DFT results

r2SCAN ΔSCF on r2SCAN+rVV10 geometries run on CH3-terminated α-cristobalite SiO2(101) (4.9 Si-CH3/nm²), N atom (in N2O; bonded to N and O) of reacted N2O (turned into CH3N2O (with CH3 from the slab, on Si)), coverage 0.61 per nm² (remark: not checked against measurements; other products may be lower; less sure, as electrons probably drifted into a level that the hole pulls down) finished: core-level N 1s binding-energy shift (relative to N bonded to N and O in gaseous N2O) = -5.51 eV, final-state (screening) part of the N 1s shift (relative to N bonded to N and O in gaseous N2O) = -2.39 eV